DFT results

formula, case, functional, remark, standard Gibbs energy change at 25 °C [kJ/mol]
"aqueous conversion of [Al(C6H8N3O2)(H2O)3]²⁺ (octahedral, singlet, ligand bound by 1 amine N, 1 carboxyl O and 1 ring N, protonated at ring N) to [Al(C6H10N3O2)(OH)2(H2O)2]²⁺ (trigonal bipyramidal, singlet, ligand bound by 1 carboxyl O, protonated at amine N and ring N ×2)", "balanced by liquid water; ligand, in any protonation state: L-histidinate", ωB97M-V/SMD//B3LYP-D4 with no outer waters, not checked against measurements, 7.6
"the aqueous conversion of [InBr(H2O)5]²⁺ (octahedral, singlet) to [InBr(H2O)6]²⁺ (pentagonal bipyramidal, singlet)", balanced by liquid water, r2SCAN-D4/SMD//B3LYP-D4 with no outer waters, not checked against measurements, 14.6
"aqueous conversion of [Fe(CN)4(H2O)2]⁻ (octahedral, doublet, ligand bound by 4 C) to [Fe(CN)4(H2O)2]⁻ (octahedral, sextet, ligand bound by 4 C)", "ligand, in any protonation state: cyanide", r2SCAN-D4/SMD//B3LYP-D4 with no outer waters, not checked against measurements, 99.1
"the aqueous conversion of [Co(C6H4O2)2]²⁻ (tetrahedral, quartet, ligand bound by 4 phenolic O) to [Co(C6H4O2)2(H2O)]²⁻ (trigonal bipyramidal, quartet, ligand bound by 4 phenolic O)", "balanced by liquid water; ligand, in any protonation state: catecholate", ωB97M-V/SMD//B3LYP-D4 with 12 explicit outer waters and a learned potential's vibrations, not checked against measurements; unsure by about 10 kJ/mol, 13.0
"aqueous conversion of [Ta(H2PO4)2(OH)3(H2O)] (octahedral, singlet, ligand bound by 2 phosphoryl O, protonated at phosphoryl O ×4) to [Ta(H2PO4)2(OH)3] (octahedral, singlet, ligand bound by 3 phosphoryl O, protonated at phosphoryl O ×4)", "balanced by liquid water; ligand, in any protonation state: phosphate", LC-ωPBE-D3(BJ)/SMD//B3LYP-D4 with no outer waters, not checked against measurements, 20.4
"the aqueous conversion of [TiO(C4H2O4)(H2O)3] (distorted octahedral, singlet, ligand bound by 2 carboxyl O) to [TiO(C4H3O4)(OH)(H2O)3] (octahedral, singlet, ligand bound by 1 carboxyl O, protonated at carboxyl O)", "balanced by liquid water; ligand, in any protonation state: maleate", PBE0-D3(BJ)/SMD//B3LYP-D4 with no outer waters, not checked against measurements, 8.1
"aqueous conversion of [Ti(C4H3O5)(OH)(H2O)2] (distorted octahedral, singlet, ligand bound by 1 alcohol O and 2 carboxyl O) to [Ti(C4H4O5)(OH)2(H2O)] (trigonal bipyramidal, singlet, ligand bound by 1 alcohol O and 1 carboxyl O, protonated at carboxyl O)", "balanced by liquid water; ligand, in any protonation state: L-malate", LC-ωPBE-D3(BJ)/SMD//B3LYP-D4 with no outer waters, not checked against measurements, 11.8
"aqueous conversion of [La(NO3)(H2O)7]²⁺ (square antiprismatic, singlet, ligand bound by 1 O) to [La(NO3)(H2O)7]²⁺ (capped square antiprismatic, singlet, ligand bound by 2 O)", "ligand, in any protonation state: nitrate", r2SCAN-D4/SMD//B3LYP-D4 with no outer waters, not checked against measurements, -10.4
"the aqueous conversion of [Zn(C3H4N2)(OH)(H2O)3]⁺ (trigonal bipyramidal, singlet, ligand bound by 1 ring N, protonated at ring N) to [Zn(C3H4N2)(OH)(H2O)2]⁺ (tetrahedral, singlet, ligand bound by 1 ring N, protonated at ring N)", "balanced by liquid water; ligand, in any protonation state: pyrazole", r2SCAN-D4/SMD//B3LYP-D4 with no outer waters, not checked against measurements, 3.0
"aqueous conversion of [Si(C3H2O4)(C3H3O4)(OH)(H2O)2] (octahedral, singlet, ligand bound by 3 carboxyl O, protonated at carboxyl O) to [Si(C3H3O4)2(OH)2] (tetrahedral, singlet, ligand bound by 2 carboxyl O, protonated at carboxyl O ×2)", "balanced by liquid water; ligand, in any protonation state: malonate", PBE0-D3(BJ)/SMD//B3LYP-D4 with no outer waters, not checked against measurements, -15.6
"aqueous conversion of [Zn(C2H3O2)(OH)(H2O)3] (trigonal bipyramidal, singlet, ligand bound by 1 carboxyl O) to [Zn(C2H3O2)(OH)(H2O)] (tetrahedral, singlet, ligand bound by 2 carboxyl O)", "balanced by liquid water; ligand, in any protonation state: acetate", PBE0-D3(BJ)/SMD//B3LYP-D4 with no outer waters, not checked against measurements, 3.8
"the aqueous conversion of [Bi(C2H5NO2)(OH)(H2O)3]²⁺ (pentagonal pyramidal, singlet, ligand bound by 2 carboxyl O, protonated at amine N) to [Bi(C2H4NO2)(H2O)6]²⁺ (square antiprismatic, singlet, ligand bound by 1 amine N and 1 carboxyl O)", "balanced by liquid water; ligand, in any protonation state: glycinate", ωB97M-V/SMD//B3LYP-D4 with 12 explicit outer waters and a learned potential's vibrations, not checked against measurements; unsure by about 10 kJ/mol, 3.0